DFT results

formula  space group  system  theory  remark  result
Sr2Mn2OSe2F2(105) surface  I4/mmm  -  DFT (r2SCAN)  -  ionization potential 3.2 eV
VCu  Pbcm  -  DFT (r2SCAN)  -  volumetric mass density 7.56 g cm⁻³; formation energy with respect to competing phases 8 meV per atom; cohesive energy per atom 4.28 eV atom⁻¹; electronic density of states at the Fermi level N(EF) 0.58 per eV per atom
BaSrInF7  Pnma  -  DFT (r2SCAN)  -  average volume per atom 15 Å³/atom
Hf3Si5  Cmcm  -  DFT (r2SCAN)  -  average volume per atom 17 Å³/atom
TiTaB4(11-24) surface  P6/mmm  -  DFT (r2SCAN)  -  work function 4.3 eV
MnZn3  P6_3/mmc  -  DFT (r2SCAN)  -  bulk modulus 93 GPa
Mn2CoIrSi2  Pmn21  -  DFT (r2SCAN)  -  shear modulus G 86 GPa; E-modulus 221 GPa
MgPNS2  P2_12_12_1  -  r²SCAN+rVV10  -  average volume per atom 18 Å³/atom
Li4InO2  R-3m  no spin  DFT (r2SCAN)  -  volumetric mass density 3.72 g cm⁻³; cohesive energy per atom 3.70 eV atom⁻¹; electronic density of states at the Fermi level N(EF) 0.074 per eV per atom
BaCdPF  P4/nmm  -  DFT (r2SCAN)  -  average volume per atom 23 Å³/atom
Tm3ScS6  C2/m  -  hybrid DFT (HSE06)  4f levels left out  theoretical smallest direct gap 2.84 eV
SrSn2Sb2  R-3m  -  r²SCAN+rVV10  -  theoretical band gap Eg 0.0 eV
PtWCl6  C2/m  -  HSE06+D3  -  formation energy from the elements -0.8 eV atom⁻¹
Re2BeSi3  Amm2  -  DFT (r2SCAN)  -  net magnetization 0.0 μB/atom
Fe4Ge3Si  R3  -  DFT (r2SCAN)  -  volumetric mass density 7.90 g cm⁻³; formation energy with respect to competing phases 163 meV per atom; cohesive energy per atom 4.33 eV atom⁻¹; electronic density of states at the Fermi level N(EF) 0.34 per eV per atom
BaSr5As3  P-1  -  DFT (r2SCAN)  -  volumetric mass density 4.09 g cm⁻³; formation energy with respect to competing phases 12 meV per atom; cohesive energy per atom 3.31 eV atom⁻¹